* model 3 of an O vacancy near the interface of SiO2 on polar 4H-SiC faces, 1.1 Å into the amorphous SiO2 from interface 1, the Si face, (0001), of 4H-SiC against SiO2, at a site bonded to 2 Si: HSE06 (remark: one site in one model; this method missed its lab check) a_iso (29Si, atom with the most spin, q = -1) -947.4 MHz
* Si monovacancy in the vicinity of the Si0.75Ge0.25(110)/SiO2 interface with Si0.75Ge0.25 biaxially strained to the Si lattice parameter, 8.7 Å into the Si0.75Ge0.25 from interface 1, at a site bonded to 3 Ge + 1 Si: HSE06 (remark: one site in one model; this method missed its lab check) a_iso (29Si, atom with the most spin, q = +1) -294.0 MHz
* an O vacancy with added H and Cl near the interface of SiO2 on Si(001) (model 2), 0.8 Å into the Si from interface 1: HSE06 (remark: one site in one model; this method missed its lab check) a_iso (29Si, atom with the most spin, q = +1) -110.1 MHz